Calculated properties

MgPtAgGa(110) slab (F-43m, No. 216), 6.7-Å-thick slab by HSE06 (remark: doubtful: it includes the strain energy of another functional's geometry) → surface energy 0.9 J/m2
VMo3 (Fm-3m), (110) surface, 6.5 Å film by HISS → calculated band gap 0.0 eV
TiSiO₄(001) slab (P-42₁m, No. 113), 5.7-Å-thick slab by rigid-ion Morse (force field) → surface energy 1.0 J/m2
Y5Bi4Se (I4/m) by HISS → calculated band gap 0.0 eV
pyrite-type PdF₂, substitutional indium on the palladium site (InPd), 1-in-8 replacement by PBEsol → density of states within about 0.4 eV of the Fermi level 0.748 states/eV per atom
La2AsSe (P4/mmm), S substituting for Se, 1 in 8 by r²SCAN → density of states within about 0.4 eV of the Fermi level 0.379 states/eV per atom
V₂NAs (P6₃/mmc, No. 194), substitutional niobium on the vanadium site (Nb_V), 1-in-16 replacement by r2SCAN+D3(BJ) → substitution energy 0.2 eV
AgSn2Bi (Cmcm), (001) surface, 4.3 Å film by PBEsol → calculated band gap 0.0 eV